Simulation summary

non-crystalline SiO2 with 4.1 surface OH groups per square nanometer, reaction O-H* + MoO2Cl2 → O-MoO2Cl* + HCl at a full inhibitor layer of benzotriazole (bound by benzotriazole + OH* → C6H4N3* + H2O; 2.1 per nm²), cell footprint 1.45 nm², gas pressure set to 10 Pa | transition-state theory on r2SCAN+rVV10 (remark: not checked against measurements; one patch of a glass that a learned potential made; the slab has a lower form; with estimated vibrations) | activation energy for reaction out of the adsorbed state from the Arrhenius equation at 400 °C 1.37 eV | log₁₀ of the Arrhenius prefactor for the surface reaction starting from the adsorbed state, in s⁻¹, at 400 °C 13.2 | decadic logarithm of the rate coefficient in s⁻¹ for reaction out of the adsorbed state at 400 °C 3.0 | log10 of the reverse rate constant in s⁻¹ at 400 °C 10.3 | kB T² d ln k_des/dT for the gaseous product at 400 °C 0.43 eV | log10 of the attempt frequency for desorption of the volatile product in s⁻¹ at 400 °C 15.1
amorphous Si3N4 film surface with NH2 and NH site densities of 4.3 and 4.3 nm⁻², respectively, reaction [C6H4N3]* + HfCl4 → Cl* + [C6H4N3]HfCl3 at a full inhibitor layer of benzotriazole (bound by benzotriazole + NH2* → C6H4N3* + NH3; 3.4 per nm²), cell footprint 1.16 nm², gas pressure set to 10 Pa | transition-state theory on r2SCAN+rVV10 (remark: not checked against measurements; its edge-sharing tetrahedra may be unusually reactive; one patch of a glass that a learned potential made; the slab has a lower form; with estimated vibrations) | activation energy for reaction out of the adsorbed state from the Arrhenius equation at 250 °C 1.84 eV | log₁₀ of the Arrhenius prefactor for the surface reaction starting from the adsorbed state, in s⁻¹, at 250 °C 10.8 | decadic logarithm of the rate coefficient in s⁻¹ for reaction out of the adsorbed state at 250 °C -6.9 | log10 of the reverse rate constant in s⁻¹ at 250 °C -1.6 | log10 of the reactive sticking coefficient at 250 °C -18.1